Within r²SCAN, S at the Σ5(001) twist GB in fcc Cu (1.56 solute atoms per nm²) (remark: this method missed its lab check) is found to have a minimum segregation energy over all sites, relative to the most stable bulk Cu site (negative if bound) of -0.70 eV.